Simulation summary

## YCoSi in P4/nmm, (100) facet, d_slab = 9.8 Å
LDA results
electronic DOS in a window of about ±0.2 eV centered on the Fermi energy: 0.637 states/eV per atom

## PrSn3, (111)-cut slab, around 8 Å in thickness
PBEsol results
remark: doubtful
electronic DOS in a window of about ±0.2 eV centered on the Fermi energy: 1.761 states/eV per atom